First-principles data

r2SCAN+rVV10 predicts that TiO₂:Al (rutile, 2 Al_Ti + 1 V_O in 16 f.u.) (lowest arrangement found, (110) film at -1% biaxial strain, space group Fmm2, the ideal rutile cell's axes a ≤ b) (remark: not checked against measurements; the rutile cell can't hold a distortion that may lower it; for one orientation of the dopants) has a lattice constant a of 4.561 angstrom, a unit-cell edge length b of 4.561 angstrom, a unit cell parameter c of 2.911 angstrom, a unit-cell volume per formula unit (V/Z) of 30.26 Å3 and a largest deviation of α, β or γ from 90° of 2.0 deg.
LDA predicts that the wurtzite polymorph of GaN with As substituting for 8.33 of every 100 anions (relaxed lattice, Ga₄₈N₄₄As₄ simulation cell) (remark: not checked against measurements) has an a of 3.217 angstrom and a c lattice parameter of 5.244 angstrom.
r2SCAN gives B2 YMg a lattice constant a of 3.815 angstrom. In experiments on it, a = 3.76 Å (CsCl type).
LDA gives layered hexagonal phase of GaN with a boron cation fraction of 4.17%, constrained to stay flat (epitaxially strained to the (0001) plane of the wurtzite phase at -2% biaxial strain, single Ga₄₆B₂N₄₈ SQS) (remark: not checked against measurements) an a of 3.064 angstrom and a c lattice parameter of 5.563 angstrom.
r2SCAN predicts that La2MgCu2 [P4/mbm] has a lattice constant a of 7.977 angstrom and a unit-cell parameter c of 3.878 angstrom. Experimentally, it has a = 7.921 Å (Mo2FeB2 type).
PBEsol predicts that polar orthorhombic (Pca21) HfO2 with Si on 6.25% of the cation sites ((001) film at 0% biaxial strain, one quasi-random Hf30Si2O64 cell) (remark: not checked against measurements) has an a of 5.265 angstrom, a cell parameter b of 4.988 angstrom and a c lattice parameter of 5.015 angstrom.
LDA gives layered hexagonal GaN co-doped with 16.7 cat% Zn and 8.33 cat% Nb, held flat (zero stress, one Ga₃₆Zn₈Nb₄N₄₈ special quasirandom structure (SQS)) (remark: not checked against measurements) an a of 3.317 angstrom and a c lattice parameter of 4.643 angstrom.
r2SCAN gives wurtzite-type GaN with lutetium substituted on 16.7% of the cation sites ((0001) film, -1% biaxial strain, one Ga₄₀Lu₈N₄₈ SQS) (remark: not checked against measurements) an a of 3.240 angstrom and a c lattice parameter of 5.282 angstrom.
r2SCAN predicts that zinc blende Al0.67Sc0.33N with B on 4.17% of the cation sites (stress-free, one quasi-random Al30Sc16B2N48 cell) (remark: not checked against measurements) has an a of 4.507 angstrom.
r2SCAN+rVV10 gives zinc-blende-type GaN alloyed with Sb at a cation fraction of 25% (zero stress, one Ga₃₆Sb₁₂N₄₈ special quasirandom structure (SQS)) (remark: not checked against measurements) an a of 4.657 angstrom.
r2SCAN gives zinc-blende-type Al₀.₇₅Sc₀.₂₅N alloyed with Gd at a cation fraction of 16.7% (zero stress, one Al₂₈Sc₁₂Gd₈N₄₈ special quasirandom structure (SQS)) (remark: not checked against measurements) an a of 4.649 angstrom.
PBEsol gives rock salt-type ZnO:Sr (8.33% of cations) (zero stress, one Zn₄₄Sr₄O₄₈ special quasirandom structure (SQS)) (remark: not checked against measurements) an a of 4.364 angstrom.